DFT results

* clean TiN (100) facet, MoO2Cl2 adsorbed on a full inhibitor layer of trichloro(propyl)silane (bound by Si(nPr)Cl3 → SiC3H7Cl2* + Cl*; 1.7 per nm²), less one molecule per cell,, 1.78 nm² periodic slab model: transition-state theory on r2SCAN+rVV10 (remark: not checked against measurements; its electronic state is in doubt; with estimated vibrations) Arrhenius activation energy of molecular desorption (400 °C) 4.24 eV, log10 of the prefactor of molecular desorption in s⁻¹ (400 °C) 19.1, log10 of the rate constant of molecular desorption in s⁻¹ (250 °C) -21.7, log10 of the rate constant of molecular desorption in s⁻¹ (400 °C) -12.6, log10 of the rate constant of molecular desorption in s⁻¹ (550 °C) -6.8
* non-crystalline InGaZnO4, O atom (bonded to 2 In and 2 Zn; 2.95 Å from the defect) at interstitial H (charge +1; as a hydroxyl; nearest metals Ga at 2.4 Å, Zn at 2.5 Å, Zn at 2.7 Å, Zn at 2.8 Å and Ga at 3.0 Å): r2SCAN (remark: not checked against measurements; a learned potential made the glass; without the cell's charged background, about 0.2 eV higher per unit of positive charge; with the core hole its sign may differ) initial-state O 1s binding-energy shift (relative to its element's mean in the defect-free film) -0.26 eV, initial-state O 1s binding-energy shift (relative to the same atom without the defect) 0.02 eV
* Si0.5Ge0.5(100), with OH on each dimer's Si and H on its Ge, on alternate sides of the row, reaction OH* + BuSH → SBu* + H2O (BuSH = butanethiol), 1.22 nm² cell, gas at 10 Pa: transition-state theory on rev-vdW-DF2//r2SCAN+rVV10 (remark: this method missed its lab check on sticking probabilities; one random arrangement of the alloy; with estimated vibrations) Arrhenius activation energy of the reaction from the adsorbed state (250 °C) 1.26 eV, log10 of the rate constant of the reaction from the adsorbed state in s⁻¹ (250 °C) -0.6, log10 of the reverse rate constant in s⁻¹ (250 °C) 2.0, log10 of the reaction probability per collision (250 °C) -12.7
* uncovered monoclinic HfO2(-111), reaction HfCl4 → HfCl3* + Cl* (dissociative adsorption), 1.31 nm² simulation cell: r2SCAN+rVV10 length of the new Hf-O bond in the product 1.95 Å, length of the new Cl-Hf bond in the product 2.42 Å